According to r2SCAN+U+rVV10, BaSrNi₂O₆ in P6̄m2, no. 187 has a ΔHf of -1.86 eV atom⁻¹.
According to r²SCAN, LaRuBN in P4/nmm, no. 129 has a ΔHf of -1.01 eV atom⁻¹.